First-principles data

purple gold (Al$_{2}$Au), biaxially strained by -1% in the (111) plane by r²SCAN => density of states within about 0.2 eV of the Fermi level 0.291 states/eV per atom, mean Fermi velocity 11.12 10⁵ m/s, energy relative to the unstrained cell 2.142 meV/atom, mean in-plane stress, positive in tension -1.916 GPa
Cu2Al3 in P-3m1, -1% uniaxial strain along [11-20] by GGA-PBEsol => volume 14 Å³ per atom
BiN2F5 in Immm by HSE06+D3(BJ) => computed band gap 4.7 eV
AuYO$_{2}$ in R$\bar{3}$m, no. 166 by GGA-PBEsol => energy of formation -2.3 eV per atom
CuPt$_{6}$Sb in Fm$\bar{3}$m, no. 225 by GGA-PBEsol => bulk modulus 239 GPa
CuMoNbTi in F$\bar{4}$3m, no. 216 by HSEsol (remark: without LO-TO splitting) => top optical phonon 244 cm⁻¹
PoTeCl$_{2}$ in C2/m, no. 12 by PET-MAD-S 1.6+D3(BJ) (machine-learned potential) => energy of formation -0.5 eV per atom
NbWB in Cmcm by optB86b-vdW => volume 13 Å³ per atom
Hf$_{5}$Si in R32, no. 155, using the Ti$_{5}$Si cell parameters by HSE => density of states within about 0.2 eV of the Fermi level 0.486 states/eV per atom
GaCuPdMg in F$\bar{4}$3m, no. 216 by LDA => volume 14 Å³ per atom
Zn$_{2}$Cd$_{2}$SeTe$_{3}$ in R3m, no. 160 by GGA-PBEsol => volume 30 Å³ per atom
WSnS$_{2}$Se$_{2}$ in P$\bar{6}$m2, no. 187 by HSE => computed band gap 0.3 eV